Computed values

## bare Pd(111) surface, ordered monolayer of the carboxylic acid C5H10O2 (R-COOH → RCOO* + ½ H2, R = butyl), 3.81 molecules per nm², 1 per cell
rev-vdW-DF2 results
remark: this kind of calculation missed its lab check; r2SCAN+rVV10's magnetism here may be an artefact
z_max(molecules) − z_max(uncoated surface), excluding H atoms: 5.2 Å

## Cu (Fm3̄m, cubic), cleavage fracture on a (111) plane decorated with Al_Cu substitutional defects, 9.04 Al per nm² or 1 per 2 primitive cells of the plane, neutral cell, cut between atomic planes 2.06 Å apart
PBEsol on rescaled r2SCAN geometries results
remark: not checked against measurements
change in rigid work of separation per Al atom relative to the pure crystal: -0.26 eV
maximum traction under rigid separation (estimated at the r2SCAN peak-traction opening): 21.3 GPa
relative change in peak traction compared with the pure crystal, estimated at the r2SCAN peak opening: -9.9 %

## β-Ga₂O₃, pair made of Zn incorporated on the Ga sublattice and In incorporated on the Ga sublattice, charge 0, spin 1/2, on the Ga site with 4 O at a mean 1.84 Å and the Ga site with 6 O at a mean 2.00 Å, about Cs symmetry, nucleus: O with 2 Ga at 1.80 to 1.88 Å and 1 Zn at 1.88 Å, 2.98 Å from the atom with the most spin, mean of 2 alike
r2SCAN on HSE06 geometries results
electric quadrupole interaction constant eQV_zz/h of O-17: 6.24 MHz
Voronoi spin population of the atom: 0.038 electrons

## reaction Rh(acac)(cod)* → Rh(cyclo[CH2CH2CHCHCH2CHCHCH])(acac)* + H* on Rh(211) precovered with 5.6 CH3 per nm², 1.78 nm² cell, acac: acetylacetonate, cod: 1,5-cyclooctadiene
optB88-vdW//rev-vdW-DF2 results
remark: the same calculation in rev-vdW-DF2 missed its lab check on clean surfaces' barriers; the clean surface was searched harder than the layer; it binds differently on the clean surface
difference in gas-referenced transition-state energy between the covered and clean surfaces (covered − clean): 3.09 eV

## GaAs (F-43m), cleavage through a sheet of interstitial H in the (110) plane, 4.4 H per nm² or 1 per primitive cell of the plane, neutral cell, cut between atomic planes 2.00 Å apart, with Ga and As outermost on both sides
PBEsol on rescaled r2SCAN geometries results
remark: not checked against measurements; may be of another magnetic state; the guests' form in the crystal is probably only metastable
change in relaxed ideal work of fracture per H atom (energy at the new surface minus that in the bulk, negative if embrittling): -0.88 eV
relaxed (W_sep − W_sep,pure)/W_sep,pure: -45.3 %
relaxed work of separation W_sep (both surfaces combined): 0.756 J/m2

## isolated Ti adatom on Zn(0001)
PBEsol results
remark: the same calculation in r2SCAN+rVV10 missed its lab check on barriers; functionals disagree on its spin
lowest hopping diffusion barrier: 0.645 eV

## aqueous Si(OH)F₂-F + H2O reaction (Si–F cleavage assisted by HF), 3 further explicit waters, etchant at 1 mol/L, associative path
PBE0-D3(BJ)/SMD//B3LYP-D4 results
remark: this method missed its lab check
free energy of the pre-reaction complex with respect to the isolated reactants at 25 °C: 19.7 kJ/mol
ΔG_TS1 relative to the sum of the isolated reactants (Si–O bond making, T = 25 °C): 33.2 kJ/mol

## a shorted capacitor of polar (Pca21) ZrO2 (001) between Mo(110) electrodes, 8 cation planes thick, bcc Mo strained to fit the film, abrupt single-domain model, polarization counted from cubic fluorite, with 1/2 O added and 1/2 H added for each outermost cation at its top interface, at the bottom electrode
PBEsol with a finer k-mesh on r2SCAN+rVV10 geometries results
remark: the same calculation in r2SCAN+rVV10 missed its lab check; includes any change in the interface's bonding
Φ_n(P away from electrode) − Φ_n(P toward electrode): 0.01 eV

## α-cristobalite SiO2(101) with 4.9 single silanols per nm², etch step (*NH)Si(CH3)3 + HCl(g) → *NH2 + SiCl(CH3)3(g) (HCl breaking the last Si-N back bond), 1.63 nm² cell
HSE06-D3(BJ)//r2SCAN+rVV10 results
remark: the saddle covers only a later part of the step
calculated gap between the highest occupied and lowest unoccupied levels of the thin slab at the TS, including surface states: 6.06 eV

## otherwise H-covered Si(001)-2×1, reaction Si3H8(g) → Si3H7* + H* (dissociative adsorption) at neighbouring atoms of two dimers in one row (bare Si and bare Si), 2.36 nm² cell
transition-state theory on rev-vdW-DF2//r2SCAN+rVV10 results
remark: r2SCAN+rVV10 missed its lab check on barriers
log10(rate/s⁻¹) per free site from the gas at 1 Torr, 600 °C: 3.7
log10(rate/s⁻¹) per free site from the gas at 1 Torr, 800 °C: 3.1
log10(rate/s⁻¹) per free site from the gas at 1 Torr, 1000 °C: 2.8
log10[k(400 °C)/s⁻¹], starting from the adsorbed state: 11.7
log10[k(600 °C)/s⁻¹], starting from the adsorbed state: 11.9
log10[k(800 °C)/s⁻¹], starting from the adsorbed state: 12.0

## dissociation of adsorbed N₂H₄ into 2 NH₂* on Ir(211) precovered with 1.6 EtCp nm⁻², 1.82 nm² cell
RPBE//rev-vdW-DF2 results
E_TS − E_IS, with the adsorbed reactant as initial state: 0.12 eV
reverse barrier height, E_b,rev, from products at infinite separation on the surface: 2.63 eV

## amorphous In-Ga-Zn oxide (In:Ga:Zn = 1:3:6), Zn atom (neighbours O at 1.95, 1.97, 2.08 and 2.11 Å; nearest metal Zn at 2.77 Å; 2.52 Å from the defect) at an O vacancy holding one H (charge 0; as H on metal; the missing O was bonded to 1 Ga and 3 Zn; nearest metals Zn at 1.5 Å, Ga at 2.0 Å, Zn at 2.5 Å, Ga at 3.1 Å and Zn at 3.1 Å)
r2SCAN results
remark: not checked against measurements; a learned potential made the glass; the isotropic part lacks core polarization; this form is never the stable one in HSE06
isotropic part of the ⁶⁷Zn hyperfine interaction: 10.4 MHz
⁶⁷Zn HFC tensor principal value of least magnitude: 8.9 MHz
intermediate-magnitude principal component of the zinc-67 hyperfine interaction: 9.4 MHz
⁶⁷Zn hyperfine principal value (largest in magnitude): 12.9 MHz

## the aqueous cleavage of the Si-H bond of Si(OSiH3)(SiH3)2-H (a cluster model of silicon's native oxide) by OH⁻ with N(CH3)4⁺, 3 further explicit waters, etchant at 1 mol/L, its parts already together, associative path
ωB97M-V/C-PCM//B3LYP-D4 results
remark: this method missed its lab check; the change with temperature is unreliable; rough, as its top isn't a saddle
log10 k (Eyring, per bond, k in s⁻¹, 80 °C, 1 M preassociated etchant): 6.5

## molybdenum substituted for nickel at the coincidence-site-lattice (CSL) interface of NiAl(110) and Ru(0001), one solute atom per 0.93 nm², matched at 8:15 surface cells, rotated by 30°, Ru strained by -0.2% and -2.2%
RPBE results
remark: not checked against measurements; an idealized interface, with no sites tried inside the Ru
segregation energy at the most stable site, relative to a substitutional site in bulk NiAl (negative = favorable segregation): -0.59 eV

## the reaction SiClF* → SiF* + Cl* on Mo/Si-terminated tetragonal MoSi2(110)
r2SCAN+rVV10//rev-vdW-DF2 results
remark: the same calculation in rev-vdW-DF2 missed its lab check
E_TS − E_IS, with the adsorbed reactant as initial state: 0.20 eV

## the reaction Hf(MeCp)2* + H* → Hf(MeCp)* + MeCpH* on Si-terminated HfSi(210) (axes b < c < a), MeCpH: 1-methylcyclopentadiene
RPBE//rev-vdW-DF2 results
remark: a lower minimum lies just before the saddle; only an estimate, as no saddle converged
reaction barrier referenced to the separately adsorbed reactants: 0.27 eV

## 4H-SiC, pair made of the H interstitial and vanadium incorporated on the Si sublattice, on the quasi-cubic site of Si, net spin 1 μB at charge +1 and 2 μB at charge 0
HSE06 + one-dimensional multiphonon theory results
remark: such values missed their lab check badly, and real capture can be far faster
direct multiphonon hole capture cross-section at 300 K, charge state 0: 6.2e-20 cm²
direct multiphonon hole capture cross-section at 150 K, charge state 0: 4.5e-20 cm²
direct multiphonon hole capture cross-section at 450 K, charge state 0: 1e-19 cm²
hole capture coefficient C_p at 300 K by direct multiphonon capture, initial charge state 0: 5.7e-13 cm³/s
E_a of the hole-capture cross-section σ_p(T) around 300 K (initial charge state q = 0): 0.02 eV

## loss of one H atom from adsorbed (CH₃)₂NNH₂ to the Ru(0001) surface, leaving CH₃N(CH₂)NH₂* and H*, at a C₂H₅ precoverage of 4.9 per nm², 1.02 nm² cell
harmonic transition-state theory on optB88-vdW//rev-vdW-DF2 results
remark: the same calculation in rev-vdW-DF2 missed its lab check on clean surfaces' barriers; the layer has a lower arrangement that the search missed; the search may have missed a lower arrangement of the layer; any barrier to entering the layer is left out; may be too fast, as any rise to the separated fragments isn't counted
base-10 logarithm of the reaction probability per incident gas molecule at 300 °C, if not blocked by the layer: -3.5

## the reaction H2* → 2 H* on Al-terminated RuAl(100) precovered with 5.6 Cl per nm², 1.07 nm² cell
optB88-vdW//rev-vdW-DF2 results
remark: the same calculation in rev-vdW-DF2 missed its lab check on clean surfaces' barriers; the search may have missed a lower arrangement of the layer
E_TS − E_IS, with the adsorbed reactant as initial state: 1.08 eV
reverse barrier height, E_b,rev, from products at infinite separation on the surface: 1.45 eV
E_TS relative to the gas-phase reactant: 0.88 eV
difference in gas-referenced transition-state energy between the covered and clean surfaces (covered − clean): 0.02 eV

## the reaction NH* + O* → OH* + N* on Si-terminated CoSi2(111) precovered with 9.9 N per nm², 1.12 nm² cell
r2SCAN+rVV10//rev-vdW-DF2 results
remark: the same calculation in rev-vdW-DF2 missed its lab check on clean surfaces' barriers; the surface itself rearranges; the program warned about an electronic state; the layer rearranges into a higher form than its reference, and a lower one may exist; may include a further rebuilding of the surface
difference in gas-referenced transition-state energy between the covered and clean surfaces (covered − clean): -2.87 eV

## Ni₃Al (Pm3̄m, cubic), Br bound to the Ni vacancy
PBEsol on rescaled r2SCAN geometries results
remark: not checked against measurements; run without spin, though r2SCAN would give the crystal moments; the small cell strains the interstitial, raising its energy
log10 of the vacancy concentration per host atom required to trap 50% of the Br at 100 °C: -62.1
log10 of the vacancy concentration per host atom required to trap 50% of the Br at 400 °C: -34.8
log10 of the vacancy concentration per host atom required to trap 50% of the Br at 800 °C: -22.1

## bilayer of PtSSe (Se-Pt-S from the bottom) on H-MoTe2 in AbA CbA stacking, sites lettered from the bottom, anions in capitals, strained to a common lattice
HSE06 on r2SCAN+rVV10 geometries results
remark: not checked against measurements
calculated band gap: 1.41 eV

## single Re atom on suspended single-layer InSe with one V_Se in the top face, where it lands from above, in a periodic sheet of 63 atoms
HSE06+rVV10 on r2SCAN+rVV10 geometries results
HOMO energy referenced to vacuum at the atom-bearing face: -5.93 eV
LUMO energy relative to the vacuum level on the atom's side: -4.77 eV

## the reaction Ti(N(CH3)2)3(Cp)* → Ti(CH3NCH2)(N(CH3)2)2(Cp)* + H* on Si-terminated C54-TiSi2(111) precovered with 17.6 Ti per nm², 1.82 nm² cell
harmonic transition-state theory on optB88-vdW//rev-vdW-DF2 results
remark: the same calculation in rev-vdW-DF2 missed its lab check on clean surfaces' barriers; the program warned about an electronic state; an adsorbed state may be short-lived; may be too fast, as any rise to the separated fragments isn't counted
log10 k_fwd (s⁻¹) at 200 °C: 9.9
log10 k_fwd (s⁻¹) at 300 °C: 10.3
log10 k_fwd (s⁻¹) at 400 °C: 10.7